Computed values

Calculations on Hf5ZnSb3 (space group P63/mcm, #193) with r²SCAN yield a density of states within about 0.4 eV of the Fermi level of 0.429 states/eV per atom.

With MS-B86bl, we obtain for VZn8 (space group I4/mmm, #139) a density of states within about 0.4 eV of the Fermi level of 0.375 states/eV per atom, a spin polarisation near the Fermi level of 7.14 % and a largest spin moment on one atom of 1.653 μB.

With r²SCAN, we obtain for Ag6InAl (space group R-3, #148) a volume of 18.2 Å³/atom.

Calculations on B-tantalum(V) oxide with HSE yield a theoretical band gap of 4.64 eV. In the lab, Ta2O5 (phase not stated) shows a band gap of 4.0 eV.

With GGA-PBEsol, we obtain for the V_{Sb}^{0} defect (site 1 of 8) in In3GaAl4Sb8 (space group Pm, #6) (supercell size: 32 atoms) a theoretical gap between filled and empty levels of 0.000 eV.

Calculations on the Ta_{Yb} defect (3-fold site) in Yb5Cu2Cd (space group Fmmm, #69) (substituted fraction x = 1/20) with SevenNet-l3i5 (machine-learned potential) yield a substitution energy of 2.50 eV.

Calculations on the Hf_{Pt}^{0} defect in HfTiPtS6 (space group P3m1, #156) (36-atom cell, μi = μi(pure element)) with r²SCAN+D3(BJ) yield a formation energy of -3.22 eV.

Calculations on Hf2CrRh (space group P4/mmm, #123) with GGA-PBEsol yield an elastic constant C12 of 138.5 GPa, an elastic constant C13 of 117.0 GPa, an elastic constant C33 of 290.6 GPa, an elastic constant C44 of 71.92 GPa, a largest spin moment on one atom of 1.026 μB and a Poisson's ratio (Hill average) of 0.316.

With r²SCAN+D3(BJ), we obtain for an isolated sheet of Sb2SeTe2 (space group P-1, #2) (1L) an electron affinity of 4.35 eV.

With r²SCAN+D3(BJ)-ATM+SOC, we obtain for WPt4 (space group I4/m, #87) a theoretical band gap of 0.00 eV.

Calculations on the (0001) surface of Mn2Ga2Sn (space group P-3m1) (9.9 Å film) with optPBE-vdW yield a net magnetic moment of 1.33 μB/atom.

Calculations on SrMg2Sn4 (space group P-1, #2) with GGA-PBEsol yield a density of states within about 0.4 eV of the Fermi level of 0.423 states/eV per atom.

With GGA-PBEsol, we obtain for Fe6CoPt (space group P4/mmm, #123) a density of states within about 0.4 eV of the Fermi level of 0.790 states/eV per atom, a spin polarisation near the Fermi level of -36.75 % and a largest spin moment on one atom of 2.691 μB.

Calculations on a (110)-oriented surface of TaMnFeSn (space group F-43m, #216) (thickness t = 12.9 Å) with MS1 (remark: doubtful: it includes the strain energy of another functional's geometry) yield a surface energy of 2.69 J/m2.

With SOGGA11, we obtain for neutral antisite vanadium on the nickel sublattice (10-fold site) in VNi5In (space group P4/mmm, #123) (28-atom cell, μi = μi(pure element)) (remark: doubtful: it includes the strain energy of another functional's geometry) a formation energy of 1.37 eV.

Calculations on a (11-20)-oriented surface of SrCaPtAl (space group R3m, #160) (thickness t = 10.8 Å) with r²SCAN yield a surface energy of 0.76 J/m2.

With vdW-DF2, we obtain for the Nb_{Y} defect in zircon-type yttrium vanadate (substituted fraction x = 1/6) (remark: doubtful: it includes the strain energy of another functional's geometry) a substitution energy of 5.46 eV.

Calculations on PtRh4 (space group I4/m, #87) with HSE yield a density of states within about 0.4 eV of the Fermi level of 0.981 states/eV per atom.

With PBEsol+DMFT, we obtain for the V_{Mo}^{0} defect (next to 3 Se and 3 Te) in Mo2SSe2Te (space group P-6m2, #187) (supercell size: 36 atoms) a largest lasting moment of a d shell in the paramagnet of 0.238 μB and a largest instantaneous moment of a d shell of 1.808 μB.

Calculations on Ga3Al4As7 (space group R3, #146) with MS0 yield a theoretical widest gap near the Fermi level of 1.878 eV and a theoretical gap between filled and empty levels of 1.878 eV.

Calculations on a (100) film of MoCo2Pt (about 7 Å thick, with Ni for the outermost Co) with TM yield a work function of 4.96 eV.

Calculations on the (010) surface of Ta3W2Mo (space group Cmmm) (13.6 Å film) with HSE yield a theoretical band gap of 0.00 eV.

With GGA-PBEsol, we obtain for the Ni_{Zn} defect in MgZn2Al2 (space group I4/mmm, #139) (substituted fraction x = 1/10) a substitution energy of -0.71 eV.

Calculations on Rb substituting for Sr in SrAl4O7 (space group C2/c) (1 in 4) with N12 (remark: doubtful: it includes the strain energy of another functional's geometry) yield a substitution energy of 5.13 eV.